A (110) slab of Y<sub>2</sub>PdGe in P2<sub>1</sub>/m, monoclinic (10.0 Å film) was studied in MGGAC, where its E<sub>vac</sub> − E<sub>F</sub> equals 4.34 eV.
A (11-20) slab of ordered HfSb<sub>0.25</sub>As<sub>0.25</sub>P<sub>0.5</sub> in P-6m2, hexagonal (3.7 Å film) was studied in DFT-HSE06, where its E<sub>vac</sub> − E<sub>F</sub> equals 4.57 eV.
Within DFT-HSE06, a (001) slab of Ag<sub>6</sub>Al in C2/m, monoclinic (12.6 Å film) is found to have an E<sub>vac</sub> − E<sub>F</sub> of 3.98 eV.
A (100) slab of YRh<sub>2</sub>Sn in I4/mmm, tetragonal (4.5 Å film) was studied in DFT (LDA), where its E<sub>vac</sub> − E<sub>F</sub> equals 3.78 eV.
Within HSEsol, the (010) surface of KRuPb2O6 in P21/c (12.5 Å film) (remark: doubtful) is found to have an E<sub>vac</sub> − E<sub>F</sub> of 5.52 eV.
Within SCAN+rVV10, the (100) surface of YTi2Ga2 in I4/mmm (8.0 Å film) is found to have an E<sub>vac</sub> − E<sub>F</sub> of 3.81 eV.
A 2D sheet of IrNi<sub>3</sub>Se<sub>8</sub> in P-3m1, trigonal (2 layers) was studied in DFT-PBEsol, where its E<sub>vac</sub> − E<sub>F</sub> equals 5.06 eV.
The (010) surface of TiCu2 in Cmcm (11.3 Å film) was studied in DFT-r2SCAN, where its E<sub>vac</sub> − E<sub>F</sub> equals 4.61 eV.
Within rMS-RPBEl, the (001) surface of CaPtSi in P213 (6.3 Å film) is found to have an E<sub>vac</sub> − E<sub>F</sub> of 3.63 eV.
A (001) slab of Sc<sub>4</sub>CoSb in C2/c, monoclinic (12.6 Å film) was studied in SCAN+rVV10, where its E<sub>vac</sub> − E<sub>F</sub> equals 3.29 eV.
A (11-20) slab of Ti<sub>3</sub>AgTe<sub>6</sub> in R-3, rhombohedral (6.6 Å film) was studied in DFT-r2SCAN, where its E<sub>vac</sub> − E<sub>F</sub> equals 4.81 eV.
A sheet of TaMoSe3Te in Cm (2 layers) was studied in rVV10, where its E<sub>vac</sub> − E<sub>F</sub> equals 5.21 eV.
Within DFT-HSE06, the (010) surface of NbVMo3 in Cmcm (15.6 Å film) is found to have an E<sub>vac</sub> − E<sub>F</sub> of 3.66 eV.
Within DFT-PBEsol, a (100) slab of Sc<sub>2</sub>Zn<sub>2</sub>Sn in P4/mbm, tetragonal (13.6 Å film) is found to have an E<sub>vac</sub> − E<sub>F</sub> of 3.58 eV.
A (100) slab of Hf<sub>2</sub>Ti<sub>3</sub>Ge<sub>4</sub> in P2<sub>1</sub>/c, monoclinic (12.9 Å film) was studied in EV93, where its E<sub>vac</sub> − E<sub>F</sub> equals 4.34 eV.
A thin (100)-oriented layer of CaPt<sub>2</sub>Ga<sub>2</sub> (about 8 Å thick (on the ordered crystal's own axes)) was studied in vdW-DF3-opt2, where its E<sub>vac</sub> − E<sub>F</sub> equals 4.08 eV.
The (001) surface of MgPd2As in Cmcm (3.6 Å film) was studied in DFT-PBEsol, where its E<sub>vac</sub> − E<sub>F</sub> equals 4.46 eV.
Within DFT (LDA), a (110) slab of HfS (hafnium monosulfide) in I4<sub>1</sub>md, tetragonal (13.1 Å film) is found to have an E<sub>vac</sub> − E<sub>F</sub> of 2.96 eV.
Within DFT-r2SCAN, a (100) slab of Ti<sub>6</sub>IrCo in I4/mmm, tetragonal (6.4 Å film) (remark: doubtful) is found to have an E<sub>vac</sub> − E<sub>F</sub> of 4.23 eV.
The (110) surface of ScNiAl4 in P21/m (11.4 Å film) was studied in AM05, where its E<sub>vac</sub> − E<sub>F</sub> equals 3.72 eV.
Within DFT-HSE06, a thin (0001)-oriented layer of Pd<sub>3</sub>Cu (about 9 Å thick, with Au for the outermost Cu) is found to have an E<sub>vac</sub> − E<sub>F</sub> of 5.32 eV.
A (11-20) slab of SrNiCu<sub>2</sub> in R-3m, rhombohedral (6.2 Å film) was studied in DFT-HSE06, where its E<sub>vac</sub> − E<sub>F</sub> equals 3.35 eV.
Within DFT-PBEsol, a (100) slab of PdCuAsO in P4/nmm, tetragonal (7.8 Å film) is found to have an E<sub>vac</sub> − E<sub>F</sub> of 5.08 eV.
Within SOGGA, the (100) surface of Sc2Pd2Ag in P4/mbm (14.7 Å film) is found to have an E<sub>vac</sub> − E<sub>F</sub> of 3.46 eV.